Calculated properties

crystal  system  method  remark  result
Si-substituted Hf₀.₇₅Zr₀.₂₅O₂ with the tetragonal P42/nmc structure and an Si cation fraction of 6.25%  stress-free, one quasi-random Hf23Zr7Si2O64 cell  HSE06  not checked against measurements; the tetragonal cell is distorted, and is tetragonal only on average  calculated E_gap (counting any defect levels) 6.02 eV
wurtzite AlN doped with Zr (6.25% of cation sites), charge-compensated by cation vacancies (2.08% of cation sites)  (0001) film at -1% biaxial strain, one quasi-random Al44Zr3N48 cell, uniform polarization reversal through the layered hexagonal structure  HSE06 on r²SCAN+rVV10 geometries  -  calculated E_gap (at the transition state) 3.60 eV
polar orthorhombic (Pca21) HfO2 with Al on 12.5% of the cation sites and Mo on 6.25% of the cation sites  stress-free, one quasi-random Hf26Al4Mo2O64 cell, lowest unconstrained path found for polarization reversal in 32 formula units  HSE06 on r²SCAN+rVV10 geometries  the saddle is unconfirmed  calculated E_gap (at the transition state) 3.07 eV
polar orthorhombic (Pca21) ZrO₂ with Y on 12.5% of the cation sites and compensating vacancies on 3.12% of the O sites  clamped to the polar phase's (111) plane at +2% biaxial strain, in its own lowest orientation, one quasi-random Zr28Y4O62 cell  r²SCAN+rVV10  not checked against measurements; the best-oriented polar phase is strongly distorted  calculated E_gap (counting any defect levels) 3.93 eV
wurtzite GaN alloyed with Zn and Si at 8.33% and 8.33% of the cation sites, respectively  (0001) film at +2% biaxial strain, one quasi-random Ga40Zn4Si4N48 cell, uniform polarization reversal through the layered hexagonal structure  HSE06 on r²SCAN+rVV10 geometries  -  calculated E_gap (at the transition state) 2.82 eV
Ca/W-codoped HfO₂ in the antipolar Pbca phase, 3.12 cation% Ca and 3.12 cation% W  stress-free, one quasi-random Hf30CaWO64 cell  HSE06 on r²SCAN+rVV10 geometries  not checked against measurements  calculated E_gap (counting any defect levels) 3.89 eV
polar orthorhombic (Pca21) ZrO₂ with Zn on 6.25% of the cation sites and W on 6.25% of the cation sites  stress-free, one quasi-random Zr28Zn2W2O64 cell  HSE06 on r²SCAN+rVV10 geometries  not checked against measurements  calculated E_gap (counting any defect levels) 4.01 eV
ZrO₂ in the tetragonal P42/nmc structure with Sc replacing 6.25% of the cations and Cl replacing 3.12% of the anions  stress-free, one quasi-random Zr30Sc2O62Cl2 cell  LDA  not checked against measurements; the tetragonal cell is distorted, and is tetragonal only on average  calculated E_gap (counting any defect levels) 3.50 eV
wurtzite GaN alloyed with Mg and Si at 8.33% and 8.33% of the cation sites, respectively  (0001) film at +2% biaxial strain, one quasi-random Ga40Mg4Si4N48 cell, uniform polarization reversal through the layered hexagonal structure  HSE06 on r²SCAN+rVV10 geometries  -  calculated E_gap (at the transition state) 2.90 eV
Sc:HfO₂ in the antipolar Pbca phase, 12.5 cation% Sc, with compensating V_O on 3.12% of O sites  clamped to the polar phase's (111) plane at +2% biaxial strain, in its own lowest orientation, one quasi-random Hf28Sc4O62 cell  r²SCAN+rVV10  not checked against measurements  calculated E_gap (counting any defect levels) 4.28 eV
tetragonal (P42/nmc) Hf0.5Zr0.5O2 with Y on 6.25% of the cation sites and P on 6.25% of the cation sites  stress-free, one quasi-random Hf14Zr14Y2P2O64 cell  LDA  not checked against measurements; the tetragonal cell is distorted, and is tetragonal only on average  calculated E_gap (counting any defect levels) 4.13 eV
tetragonal P42/nmc phase of Hf₀.₅Zr₀.₅O₂ with 3.12% of the O sublattice left vacant without charge compensation  clamped to the polar phase's (001) plane at -2% biaxial strain, in its own lowest orientation, one quasi-random Hf16Zr16O62 cell  HSE06 on r²SCAN+rVV10 geometries  not checked against measurements  calculated E_gap (counting any defect levels) 1.93 eV
polar orthorhombic (Pca21) HfO2 with La on 12.5% of the cation sites and compensating vacancies on 3.12% of the O sites  clamped to the polar phase's (111) plane at +2% biaxial strain, in its own lowest orientation, one quasi-random Hf28La4O62 cell  HSE06 on r²SCAN+rVV10 geometries  not checked against measurements; the best-oriented polar phase is strongly distorted  calculated E_gap (counting any defect levels) 5.62 eV
polar orthorhombic (Pca21) ZrO₂ with Sc on 12.5% of the cation sites and compensating vacancies on 3.12% of the O sites  (001) film at -2% biaxial strain, one quasi-random Zr28Sc4O62 cell, lowest unconstrained path found for polarization reversal in 32 formula units  HSE06 on r²SCAN+rVV10 geometries  the polar phase is strongly distorted  calculated E_gap (at the transition state) 5.33 eV
rock-salt MgO with 2 Nb for Mg and 6 Li for Mg in 16 formula units  lowest arrangement found, stress-free, space group Fmmm  HSE06 on r²SCAN+rVV10 geometries  not checked against measurements  calculated E_gap 4.73 eV
bilayer of GaSe-type GaInS2 (S-In-Ga-S from the bottom) on SnSe2 in AbC BaaB stacking  sites lettered from the bottom, anions in capitals, strained to a common lattice  LDA  not checked against measurements  calculated E_gap 0.55 eV
anion-substituted WZ AlN ([P] = 8.33% of anions)  stress-free, Al48P4N44 cell, lowest unconstrained path found for polarization reversal in 48 formula units  HSE06 on r²SCAN+rVV10 geometries  -  calculated E_gap (at the transition state) 4.11 eV
single CuInP₂S₆-type layer of CuScP₂Se₆  relaxed from a polar start, dipole pointing up  HSE06 on r²SCAN+rVV10 geometries  not checked against measurements; another form is lower than the polar one  calculated E_gap 2.42 eV
zinc blende Zn0.67Mg0.33O with Ga on 4.17% of the cation sites and compensating vacancies on 2.08% of the cation sites  stress-free, one quasi-random Zn29Mg16Ga2O48 cell  HSE06 on r²SCAN+rVV10 geometries  this method missed its lab check  calculated E_gap (counting any defect levels) 2.76 eV
tetragonal (P42/nmc) ZrO2 with La on 6.25% of the cation sites and F on 3.12% of the anion sites  stress-free, one quasi-random Zr30La2O62F2 cell  HSE06 on r²SCAN+rVV10 geometries  not checked against measurements  calculated E_gap (counting any defect levels) 5.66 eV
polar orthorhombic (Pca21) HfO2 with Ti on 12.5% of the cation sites  (001) film at -2% biaxial strain, one quasi-random Hf28Ti4O64 cell, lowest unconstrained path found for polarization reversal in 32 formula units  HSE06 on r²SCAN+rVV10 geometries  -  calculated E_gap (at the transition state) 4.66 eV
rock-salt MgO with 2 Al for Mg and 1 Mg vacancy in 16 formula units  lowest arrangement found, stress-free, space group I4/mmm  HSE06 on r²SCAN+rVV10 geometries  not checked against measurements  calculated E_gap 6.75 eV
a bilayer of α-In2Se3-type In2S3 (fourfold side up) on α-In2Se3-type In2S3 (fourfold side down) in AbBcA BaCcB stacking  under a vertical pressure of 1 GPa, sites lettered from the bottom, anions in capitals  r²SCAN+rVV10  not checked against measurements; a layer's own planes slip at some shifts, so it may keep its form only by symmetry  calculated E_gap 1.34 eV
wurtzite ZnO doped with La (12.5% of cation sites), charge-compensated by cation vacancies (6.25% of cation sites)  stress-free, one quasi-random Zn39La6O48 cell, uniform polarization reversal through the layered hexagonal structure  HSE06 on r²SCAN+rVV10 geometries  -  calculated E_gap (at the transition state) 2.80 eV
wurtzite ZnO doped with 8.33% Cd on the cation sites  (0001) film at +1% biaxial strain, one quasi-random Zn44Cd4O48 cell, lowest unconstrained path found for polarization reversal in 48 formula units  HSE06 on r²SCAN+rVV10 geometries  -  calculated E_gap (at the transition state) 2.36 eV
tetragonal (P42/nmc) Hf0.5Zr0.5O2 with N on 3.12% of the anion sites and F on 3.12% of the anion sites  stress-free, one quasi-random Hf16Zr16O60N2F2 cell  LDA  not checked against measurements; the tetragonal cell is distorted, and is tetragonal only on average  calculated E_gap (counting any defect levels) 3.80 eV
wurtzite ZnO doped with Ce (2.08% of cation sites), charge-compensated by cation vacancies (2.08% of cation sites)  stress-free, one quasi-random Zn46CeO48 cell, uniform polarization reversal through the layered hexagonal structure  HSE06 on r²SCAN+rVV10 geometries  -  calculated E_gap (at the transition state) 2.69 eV
top-layer ZrSSe (Se-Zr-S from the bottom) over bottom-layer GaSe, AbbA BcA stacking  sites lettered from the bottom, anions in capitals, strained to a common lattice  HSE06 on r²SCAN+rVV10 geometries  not checked against measurements  calculated E_gap 1.22 eV
wurtzite GaN alloyed with Mg and Zr at 16.7% and 16.7% of the cation sites, respectively  (0001) film at +2% biaxial strain, one quasi-random Ga32Mg8Zr8N48 cell, lowest unconstrained path found for polarization reversal in 48 formula units  HSE06 on r²SCAN+rVV10 geometries  -  calculated E_gap (at the transition state) 2.72 eV
wurtzite ZnO doped with Y (12.5% of cation sites), charge-compensated by cation vacancies (6.25% of cation sites)  stress-free, one quasi-random Zn39Y6O48 cell, lowest unconstrained path found for polarization reversal in 48 formula units  HSE06 on r²SCAN+rVV10 geometries  -  calculated E_gap (at the transition state) 2.45 eV
parallel-stacked CdI₂-type ZnBr₂-on-PtSe₂ bilayer, AbC BcA  sites lettered from the bottom, anions in capitals, strained to a common lattice  HSE06 on r²SCAN+rVV10 geometries  not checked against measurements  calculated E_gap 1.96 eV
rock-salt GaN co-doped with 8.33 at.% Li and 8.33 at.% Ta (cation basis)  stress-free, one quasi-random Ga40Li4Ta4N48 cell  r²SCAN+rVV10  the same calculation in HSE06 missed its lab check  calculated E_gap (counting any defect levels) 2.02 eV